Crystal	System	Theory	in-plane ⟨Y2D⟩ [N/m]
TiS3	sheet	PET-MAD-S 1.6 (machine-learned potential)	89.77
InTe	sheet	PBE+D3(BJ)	40.71